vdW-DF3-opt1 gives Ca2LaCu(110) surface (space group P4mm, no. 99) (5.1 Å slab) (remark: doubtful: it includes the strain energy of another functional's geometry) a surface energy of 0.66 J/m2.
GGA-PBEsol gives Rb2PdF6(111) surface (space group Fm-3m, no. 225) (14.8 Å slab) a surface energy of 0.10 J/m2.
r2SCAN meta-GGA predicts that HfGeN2O(010) surface (space group Cc, no. 9) (12.3 Å slab) has a surface energy of 1.55 J/m2.
PET-OMat-S (machine-learned potential) predicts that K2NiF4-type barium orthostannate(100) surface (10.4 Å slab) has a surface energy of 0.81 J/m2.
GGA-PBEsol gives VRh2Ga(110) surface (space group P4/mmm, no. 123) (7.9 Å slab) a surface energy of 2.25 J/m2.
r2SCAN meta-GGA gives Zr2PtGe2(001) surface (space group C2/m, no. 12) (17.4 Å slab) a surface energy of 1.77 J/m2.
r2SCAN+rVV10 gives Ir8Rh2Co(001) surface (space group C2/m, no. 12) (11.6 Å slab) a surface energy of 3.48 J/m2.
GGA-PBEsol gives the (001) surface of YScIr (space group Pnma) (12.8 Å film) a surface energy of 1.22 J/m2.
SevenNet-l3i5 (machine-learned potential) gives ZrNiGe(100) surface (space group Pnma, no. 62) (6.5 Å slab) a surface energy of 1.68 J/m2.
SevenNet-0 (machine-learned potential) gives LaBS3(100) surface (space group P21/m, no. 11) (10.0 Å slab) a surface energy of 0.20 J/m2.
HSE06 hybrid DFT gives Fe5Pt2PdNi2(110) surface (space group Pmmm, no. 47) (8.5 Å slab) (remark: doubtful: it includes the strain energy of another functional's geometry) a surface energy of 1.74 J/m2.
r2SCAN meta-GGA predicts that Y4RuPt3(110) surface (space group P4/mmm, no. 123) (12.1 Å slab) has a surface energy of 1.32 J/m2.
GGA-PBEsol predicts that the (100) surface of VFePtPd (space group I-4m2) (3.8 Å film) (remark: doubtful) has a surface energy of 2.47 J/m2.
MS1 gives Rb2TeAt6(101) surface (space group I4/m, no. 87) (13.5 Å slab) (remark: doubtful: it includes the strain energy of another functional's geometry) a surface energy of 0.05 J/m2.
PET-MAD-S 1.6 (machine-learned potential) gives LaPdAuIn(11-20) surface (space group R3m, no. 160) (9.4 Å slab) a surface energy of 1.03 J/m2.
SCAN+rVV10 gives the (110) surface of SrGeV2O8 (space group C2/m) (9.2 Å film) (remark: doubtful: it includes the strain energy of another functional's geometry) a surface energy of 1.02 J/m2.